1. an isolated pair of neutral Cr and Os atoms, lowest electronic state found: scalar-relativistic r2SCAN excitation energy from the lowest to the next electron configuration found at 0.3 Å 0.05 eV, excitation energy from the lowest to the next electron configuration found at 0.35 Å 0.63 eV, excitation energy from the lowest to the next electron configuration found at 0.4 Å 0.72 eV, excitation energy from the lowest to the next electron configuration found at 0.45 Å 0.22 eV, excitation energy from the lowest to the next electron configuration found at 0.5 Å 0.37 eV, excitation energy from the lowest to the next electron configuration found at 0.6 Å 0.48 eV
2. interstitial F in amorphous In-Ga-Zn-O with an In:Ga:Zn atomic ratio of 1:1:4, E_F − E_CBM = 0, Δμ = 0 with respect to ½F2: DD-PBE0 (remark: a learned potential made the glass; not checked against measurements) std. dev. of formation energy over sites, q = -1 0.18 eV
3. SiO2(101) (α-cristobalite, 4.9 single silanols/nm²), band of the symmetric C-H stretch of CH3 bonded to N (4 modes per cell) at the reacting site after the step O-H* + SiMe2(NMe2)2 → O-SiMe(NMe2)2* + CH4, cell area 1.6 nm²: rev-vdW-DF2 (remark: such values missed their lab check in r2SCAN+rVV10; the product may have lower forms) intensity-weighted band center in the harmonic approximation 2876 cm-1
4. In2O3 with an amorphous structure, In atom (neighbours O at 2.16, 2.16, 2.17 and 2.17 Å; nearest metal In at 3.14 Å; 1.96 Å from the defect) with the most spin in its sphere at an O vacancy (charge +1; the missing O was bonded to 3 In; nearest metals In at 2.0 Å, In at 2.1 Å, In at 2.5 Å, In at 3.4 Å and In at 3.7 Å): LAK on r2SCAN geometries (remark: not checked against measurements; a learned potential made the glass; the isotropic part lacks core polarization; this form is never the stable one in HSE06) isotropic hyperfine parameter a for In-115 1889 MHz, ¹¹⁵In HFCC (smallest-magnitude principal component) 1817 MHz, second-strongest principal hyperfine coupling to the indium-115 nucleus 1819 MHz, largest-magnitude principal value of the ¹¹⁵In hyperfine tensor 2030 MHz
5. Sc-substituted AlN in the layered hexagonal phase, kept flat, with Sc at 25% cation-site occupancy, ε_xx = ε_yy = +1% referred to the wurtzite phase's (0001) plane, one SQS realization, Al36Sc12N48: LDA (remark: not checked against measurements) a-axis lattice constant 3.235 Å, c-axis lattice constant 4.354 Å
6. SiH3(NiPr2) adsorbed on germanium (100)-(2×1) terminated with one H per dimer atom, not dissociated, surface concentration 0.78E14 cm-2: HSE06-D3//r2SCAN+rVV10 (remark: not checked against measurements) adsorbate binding energy E_b (more negative = stronger binding) -0.62 eV
7. gas-phase dissociative ionization e⁻ + Rh(C5Me5)(C2H4) → Rh(C2H4)⁺ + C5Me5 + 2 e⁻: B2GP-PLYP-D3(BJ)//ωB97X-D3(BJ) (remark: not checked against measurements) 0 K thermochemical threshold energy 10.87 eV
8. nitrogen substituting for oxygen in amorphous indium gallium oxide with In:Ga = 1:5, in place of an O atom that had three Ga neighbors at 1.80, 1.85 and 1.95 Å, Fermi level at the bottom of the conduction band, with 1/2 N2 and 1/2 O2 as references: HSE06 (relaxed in HSE06) (remark: a learned potential made the glass; not checked against measurements, and a related check on crystals missed; one site in one model) E^f (q = +1) 6.77 eV, E^f (q = 0) 4.82 eV, E^f (q = -1) 3.93 eV